DFT results

According to GGA-PBEsol, O substituting for C in Nb2GaC MAX phase (P63/mmc) (1 in 8) has an electronic density of states near the Fermi level (within about 0.4 eV) of 0.434 states/eV per atom.
According to r²SCAN+rVV10, a manganese-for-ruthenium substitution (Mn_Ru) in Ta2CrRu (Fm-3m, no. 225) (1 out of 8) has a substitution energy of 0.68 eV.
At the r2SCAN meta-GGA level, an iridium-for-cobalt substitution (Ir_Co) in FeCoSi (Pnma, no. 62) (12.5% Ir doping) shows an electronic density of states near the Fermi level (within about 0.4 eV) of 0.614 states/eV per atom, a spin polarization around the Fermi energy of -43.75 %, a total spin magnetic moment of the cell of 26.1 Bohr magnetons and a maximum spin magnetic moment on a single atom of 2.745 Bohr magnetons.
According to SCAN, the neutral zinc vacancy (V_Zn) (next to 4 S) in ordered Mg0.4Zn0.6S0.8Se0.2 (Cm, no. 8) (supercell of 30 atoms) (remark: doubtful: the moment doesn't fit the electron count, so bands are partly filled on this k-mesh) has a total spin magnetic moment of the cell of 1.696 Bohr magnetons and a maximum spin magnetic moment on a single atom of 0.295 Bohr magnetons.